With PBE+D3(BJ), we obtain for a neutral Se vacancy in In2SeS (space group P-6m2) (32-atom cell) an average displacement of first-nearest-neighbor atoms away from the defect site of -0.273 Å and a largest displacement magnitude among host-lattice atoms of 0.279 Å.
Calculations on a neutral In-on-Ga antisite (site 1 of 3) in InGa3SeS3 (space group P3m1) (32-atom cell) with PBE+D3(BJ) yield an average displacement of first-nearest-neighbor atoms away from the defect site of 0.125 Å and a largest displacement magnitude among host-lattice atoms of 0.144 Å.